Within HSE03, hexagonal Ta3NbC2N2 (11-20) (P-6m2, hexagonal) (slab thickness = 6.0 Å) (remark: doubtful: it includes the strain energy of another functional's geometry) is found to have a surface formation energy of 2.94 J/m^2.

Within r2SCAN+SOC, orthorhombic Pd6Au5In (001) (Immm, orthorhombic) (slab thickness = 12.5 Å) (remark: doubtful: it includes the strain energy of another functional's geometry) is found to have a surface formation energy of 1.36 J/m^2.

Within SevenNet-l3i5 (machine-learned potential), tetragonal La6ZnIn (100) (I4/mmm, tetragonal) (slab thickness = 10.6 Å) is found to have a surface formation energy of 0.39 J/m^2.

Within rMS-RPBEl, tetragonal Ta2MoGa (110) (P4/mmm, tetragonal) (slab thickness = 7.0 Å) (remark: doubtful: it includes the strain energy of another functional's geometry) is found to have a surface formation energy of 2.14 J/m^2.

hexagonal La2AgSi3 (11-20) (P-6m2, hexagonal) (slab thickness = 4.2 Å) was studied in r²SCAN, where its surface formation energy equals 1.09 J/m^2.

Within optPBE-vdW, monoclinic Cd4HgO5 (100) (C2/m, monoclinic) (slab thickness = 4.8 Å) (remark: doubtful: it includes the strain energy of another functional's geometry) is found to have a surface formation energy of 1.41 J/m^2.

The (110) surface of Nb3W4Mo (P4mm) (11.2 Å film) was studied in HSEsol (remark: doubtful: it includes the strain energy of another functional's geometry), where its surface formation energy equals 3.35 J/m^2.

rhombohedral Nb2WTiC4 (11-20) (R3m, rhombohedral) (slab thickness = 4.6 Å) was studied in PET-OMAD-S (machine-learned potential), where its surface formation energy equals 3.33 J/m^2.

Within HSE06, tetragonal HfTa4Si3 (101) (I4/mcm, tetragonal) (slab thickness = 6.8 Å) (remark: doubtful: it includes the strain energy of another functional's geometry) is found to have a surface formation energy of 2.11 J/m^2.

monoclinic V3PtN (110) (C2/m, monoclinic) (slab thickness = 10.6 Å) was studied in HSE06 (remark: doubtful: it includes the strain energy of another functional's geometry), where its surface formation energy equals 2.63 J/m^2.

Within N12, the (001) surface of Sc2Se3 (Fddd) (5.7 Å film) (remark: doubtful: it includes the strain energy of another functional's geometry) is found to have a surface formation energy of 0.41 J/m^2.

Within HSE06, double perovskite Ca2AlNbO6 (010) (slab thickness = 8.1 Å) is found to have a surface formation energy of 1.43 J/m^2.

The (100) surface of ThRuSi3 (I4mm) (4.2 Å film) was studied in r2SCAN+SOC, where its surface formation energy equals 1.56 J/m^2.

The (001) surface of Cu4MnSe4 (I-42m) (16.7 Å film) was studied in PBEsol, where its surface formation energy equals 0.69 J/m^2.

rutile HfO2 (001) (slab thickness = 9.6 Å) was studied in PBEsol, where its surface formation energy equals 1.89 J/m^2.

The (10-10) surface of Cd6Se5Te (P31m) (13.1 Å film) was studied in r²SCAN, where its surface formation energy equals 0.32 J/m^2.